Simulation summary

PET-OMat-S (machine-learned potential) run on tetragonal HfGa2Al (I4/mmm) finished: G_Hill = 61.31 GPa, Young's modulus (Voigt–Reuss–Hill average) = 151.4 GPa, C11 = 162.6 GPa, C12 = 72.48 GPa, C13 = 55.95 GPa, C33 = 163.2 GPa
MACE-MPA-0 (machine-learned potential) run on YCoAl5 (P4/mmm) finished: G_Hill = 77.96 GPa, Young's modulus (Voigt–Reuss–Hill average) = 187.6 GPa, C11 = 204.3 GPa, C12 = 49.31 GPa, C13 = 59.35 GPa, C33 = 203.2 GPa
PET-MAD-S 1.6 (machine-learned potential) run on tetragonal Li2BaAsP (I4mm) finished: G_Hill = 39.95 GPa, Young's modulus (Voigt–Reuss–Hill average) = 91.61 GPa, C11 = 103.7 GPa, C12 = 24.39 GPa, C13 = 17.66 GPa, C33 = 70.09 GPa
PET-OMat-S (machine-learned potential) run on rhombohedral MgLa2SiO6 (R-3) finished: G_Hill = 97.99 GPa, Young's modulus (Voigt–Reuss–Hill average) = 244.1 GPa, C11 = 284.4 GPa, C12 = 93.24 GPa, C13 = 91.31 GPa, C33 = 318.7 GPa
PBEsol run on rhombohedral NaAl2BiO6 (R3) finished: G_Hill = 81.15 GPa, Young's modulus (Voigt–Reuss–Hill average) = 205.6 GPa, C11 = 299.5 GPa, C12 = 126.6 GPa, C13 = 66.64 GPa
PET-OMat-S (machine-learned potential) run on orthorhombic MoNb2TaC4 (Pmm2) finished: G_Hill = 169.6 GPa, Young's modulus (Voigt–Reuss–Hill average) = 426.9 GPa, Poisson's ratio from the Hill-averaged bulk and shear moduli = 0.259, longitudinal wave velocity of the polycrystalline aggregate = 7.406 km/s, polycrystalline transverse sound velocity = 4.225 km/s, ΘD (elastic) = 625.5 K
PET-OMAD-S (machine-learned potential) run on MgScGaS4 (Imma) finished: G_Hill = 38.85 GPa, Young's modulus (Voigt–Reuss–Hill average) = 100.3 GPa, Poisson's ratio from the Hill-averaged bulk and shear moduli = 0.290, longitudinal wave velocity of the polycrystalline aggregate = 6.408 km/s, polycrystalline transverse sound velocity = 3.483 km/s, ΘD (elastic) = 427.7 K
PET-OMat-S (machine-learned potential) run on cubic TiWNiAl (F-43m) finished: G_Hill = 42.33 GPa, Young's modulus (Voigt–Reuss–Hill average) = 116.7 GPa, C11 = 192.9 GPa, C12 = 143.7 GPa, C44 = 60.87 GPa, Poisson's ratio from the Hill-averaged bulk and shear moduli = 0.379
PET-OMat-S (machine-learned potential) run on tetragonal Ag2InGaTe4 (I-42m) finished: G_Hill = 14.26 GPa, Young's modulus (Voigt–Reuss–Hill average) = 37.96 GPa, C11 = 48.69 GPa, C12 = 32.49 GPa, C13 = 31.27 GPa, C33 = 50.36 GPa
PET-MAD-S 1.6 (machine-learned potential) run on orthorhombic Ta2WTi3 (Amm2) finished: G_Hill = 40.17 GPa, Young's modulus (Voigt–Reuss–Hill average) = 109.7 GPa, Poisson's ratio from the Hill-averaged bulk and shear moduli = 0.365, longitudinal wave velocity of the polycrystalline aggregate = 4.140 km/s, polycrystalline transverse sound velocity = 1.907 km/s, ΘD (elastic) = 247.5 K
MACE-MPA-0 (machine-learned potential) run on hexagonal Ca3Al (P-6m2) finished: G_Hill = 6.38 GPa, Young's modulus (Voigt–Reuss–Hill average) = 17.35 GPa, C11 = 26.05 GPa, C12 = 20.45 GPa, C13 = 11.24 GPa, C33 = 48.62 GPa
PET-OMat-S+D3(BJ) (machine-learned potential) run on rhombohedral Al5PAs3Sb (R3m) finished: G_Hill = 36.89 GPa, Young's modulus (Voigt–Reuss–Hill average) = 94.05 GPa, C11 = 122.6 GPa, C12 = 43.47 GPa, C13 = 38.12 GPa, C33 = 141.9 GPa
PET-MAD-S 1.6 (machine-learned potential) run on Ta2PtCu3 (R-3m) finished: G_Hill = 89.58 GPa, Young's modulus (Voigt–Reuss–Hill average) = 234.8 GPa, C11 = 327.7 GPa, C12 = 172.2 GPa, C13 = 133.3 GPa, C33 = 325.7 GPa
SevenNet-0+D3(BJ) (machine-learned potential) run on monoclinic K2ScSbTe2S2 (P2/m) finished: G_Hill = 14.15 GPa, Young's modulus (Voigt–Reuss–Hill average) = 37.22 GPa, maximum zone-centre phonon frequency ω_max of the modelled cell = 213.2 cm^-1, Poisson's ratio from the Hill-averaged bulk and shear moduli = 0.315, longitudinal wave velocity of the polycrystalline aggregate = 3.600 km/s, polycrystalline transverse sound velocity = 1.870 km/s
PET-MAD-S 1.6+D3(BJ) (machine-learned potential) run on orthorhombic Mg5HgO6 (Amm2) finished: G_Hill = 44.77 GPa, Young's modulus (Voigt–Reuss–Hill average) = 120.4 GPa, Poisson's ratio from the Hill-averaged bulk and shear moduli = 0.345, longitudinal wave velocity of the polycrystalline aggregate = 6.246 km/s, polycrystalline transverse sound velocity = 3.041 km/s, ΘD (elastic) = 444.9 K
PBEsol run on YGa2AlAs4 (I-42m) finished: G_Hill = 14.53 GPa, Young's modulus (Voigt–Reuss–Hill average) = 40.40 GPa, C11 = 77.35 GPa, C12 = 52.66 GPa, C13 = 52.88 GPa
PET-MAD-S 1.6 (machine-learned potential) run on tetragonal TiNb2Si2 (P4/mbm) finished: G_Hill = 111.6 GPa, Young's modulus (Voigt–Reuss–Hill average) = 271.5 GPa, C11 = 305.9 GPa, C12 = 86.45 GPa, C13 = 90.20 GPa, C33 = 288.6 GPa
PET-MAD-S 1.6 (machine-learned potential) run on trigonal In2AlSbAs2 (P3m1) finished: G_Hill = 26.23 GPa, Young's modulus (Voigt–Reuss–Hill average) = 67.89 GPa, C11 = 91.53 GPa, C12 = 36.81 GPa, C13 = 32.88 GPa, C33 = 107.2 GPa
SevenNet-0 (machine-learned potential) run on orthorhombic Pd4Cu2InSn (Cmmm) finished: G_Hill = 25.96 GPa, Young's modulus (Voigt–Reuss–Hill average) = 73.26 GPa, maximum zone-centre phonon frequency ω_max of the modelled cell = 193.2 cm^-1, Pd2CuIn–Pd2CuSn mixing energy (I4/mmm endmembers as reference) = -4.427 meV/atom, Poisson's ratio from the Hill-averaged bulk and shear moduli = 0.411, longitudinal wave velocity of the polycrystalline aggregate = 4.064 km/s
PET-OMat-S (machine-learned potential) run on cubic Li9NTe3 (Pm-3m) finished: G_Hill = 22.62 GPa, Young's modulus (Voigt–Reuss–Hill average) = 54.88 GPa, C11 = 55.52 GPa, C12 = 20.11 GPa, C44 = 26.64 GPa, Poisson's ratio from the Hill-averaged bulk and shear moduli = 0.213
EAM (force field) run on tetragonal TaNi4 (I4/m) finished: G_Hill = 84.10 GPa, Young's modulus (Voigt–Reuss–Hill average) = 222.3 GPa, C11 = 294.3 GPa, C12 = 141.5 GPa, C13 = 178.0 GPa, C33 = 293.1 GPa
PET-OMAD-S (machine-learned potential) run on rhombohedral AgNa2YCl6 (R3) finished: G_Hill = 7.26 GPa, Young's modulus (Voigt–Reuss–Hill average) = 20.05 GPa, C11 = 38.96 GPa, C12 = 24.70 GPa, C13 = 22.53 GPa, C33 = 35.88 GPa
PET-MAD-S 1.6 (machine-learned potential) run on In4BAs4Sb (R3m) finished: G_Hill = 28.77 GPa, Young's modulus (Voigt–Reuss–Hill average) = 74.23 GPa, C11 = 97.32 GPa, C12 = 37.85 GPa, C13 = 33.41 GPa, C33 = 128.6 GPa
MACE-MPA-0 (machine-learned potential) run on Ba3Sc4O9 (R-3) finished: G_Hill = 62.26 GPa, Young's modulus (Voigt–Reuss–Hill average) = 159.3 GPa, Poisson's ratio from the Hill-averaged bulk and shear moduli = 0.279, longitudinal wave velocity of the polycrystalline aggregate = 6.285 km/s, polycrystalline transverse sound velocity = 3.480 km/s, ΘD (elastic) = 469.5 K
PBEsol run on monoclinic SrCN2 (C2/m) finished: G_Hill = 14.72 GPa, Young's modulus (Voigt–Reuss–Hill average) = 40.96 GPa, maximum zone-centre phonon frequency ω_max of the modelled cell = 2045 cm^-1, Poisson's ratio from the Hill-averaged bulk and shear moduli = 0.391, longitudinal wave velocity of the polycrystalline aggregate = 5.124 km/s, polycrystalline transverse sound velocity = 2.169 km/s
PET-MAD-S 1.6 (machine-learned potential) run on orthorhombic LiAg2Cu2 (Cmcm) finished: G_Hill = 36.35 GPa, Young's modulus (Voigt–Reuss–Hill average) = 94.99 GPa, maximum zone-centre phonon frequency ω_max of the modelled cell = 344.5 cm^-1, Poisson's ratio from the Hill-averaged bulk and shear moduli = 0.306, longitudinal wave velocity of the polycrystalline aggregate = 4.002 km/s, polycrystalline transverse sound velocity = 2.114 km/s
SevenNet-l3i5 (machine-learned potential) run on tetragonal YCuNiB2C (I-4m2) finished: G_Hill = 51.49 GPa, Young's modulus (Voigt–Reuss–Hill average) = 139.4 GPa, C11 = 211.0 GPa, C12 = 122.7 GPa, C13 = 125.4 GPa, C33 = 266.5 GPa
MACE-MPA-0 (machine-learned potential) run on tetragonal Au2Cu2Sn (I4mm) finished: G_Hill = 11.43 GPa, Young's modulus (Voigt–Reuss–Hill average) = 33.03 GPa, C11 = 102.8 GPa, C12 = 99.99 GPa, C13 = 96.48 GPa, C33 = 111.2 GPa
PET-OMat-S (machine-learned potential) run on cubic TaRhGe (F-43m) finished: G_Hill = 56.51 GPa, Young's modulus (Voigt–Reuss–Hill average) = 155.0 GPa, C11 = 252.1 GPa, C12 = 174.6 GPa, C44 = 72.80 GPa, Poisson's ratio from the Hill-averaged bulk and shear moduli = 0.371
MACE-MPA-0 (machine-learned potential) run on HfTiBS (P-3m1) finished: G_Hill = 102.3 GPa, Young's modulus (Voigt–Reuss–Hill average) = 251.3 GPa, C11 = 276.6 GPa, C12 = 86.58 GPa, C13 = 91.66 GPa, C33 = 294.3 GPa
PET-OMat-S (machine-learned potential) run on orthorhombic Sr2CoIrIn4 (Amm2) finished: G_Hill = 22.78 GPa, Young's modulus (Voigt–Reuss–Hill average) = 58.90 GPa, maximum zone-centre phonon frequency ω_max of the modelled cell = 158.7 cm^-1, SrIrIn2–SrCoIn2 mixing energy (Cmcm endmembers as reference) = 7.129 meV/atom, Poisson's ratio from the Hill-averaged bulk and shear moduli = 0.293, longitudinal wave velocity of the polycrystalline aggregate = 3.215 km/s
PET-MAD-S 1.6 (machine-learned potential) run on monoclinic CdZn2SSe2 (Cm) finished: G_Hill = 24.81 GPa, Young's modulus (Voigt–Reuss–Hill average) = 65.41 GPa, Poisson's ratio from the Hill-averaged bulk and shear moduli = 0.318, longitudinal wave velocity of the polycrystalline aggregate = 4.265 km/s, polycrystalline transverse sound velocity = 2.202 km/s, ΘD (elastic) = 256.5 K